Calculated properties

At the SevenNet-0 (machine-learned potential) level, a freestanding sheet of TaV2S6 (remark: doubtful: the cell and its end members may not have kept one structure) shows a ΔE_mix vs. isostructural 2D TaS2 and 2D VS2 of -16.30 meV atom⁻¹.